Within HSE06 on r²SCAN geometries, a Zn atom (bonded to 4 O; 3.88 Å from the defect) at interstitial H (charge +1; as a hydroxyl; nearest metals Ga at 2.3 Å, Zn at 2.4 Å, Zn at 2.5 Å, Ga at 2.6 Å and Zn at 3.2 Å) in InGaZnO4 (amorphous, quench rate = 3 K/ps) (remark: such values missed their lab check; a learned potential made the glass) is found to have a ⁶⁷Zn C_Q of 12.0 MHz.